Computed values

With AMSET without the carriers' screening of phonons (r2SCAN's bands fitted to HSE06's, with spin-orbit coupling), we obtain for Ag2SiTe2Se (Cmc2_1, no. 36) (temperature: 300, bands: hse06, carriers: holes, doping: 19) a Seebeck coefficient with 10¹⁹ holes per cm³ at 300 K by AMSET of 306 μV/K, a peak power factor with holes at 300 K by AMSET of 6.9 μW/(cm K²), a peak power factor with holes at 300 K by AMSET along the best axis of 11.0 μW/(cm K²), a ratio of the best axis's peak power factor with holes at 300 K by AMSET to the worst axis's at that doping of 2.6 and a peak figure of merit with holes at 300 K for an assumed lattice of 0.18.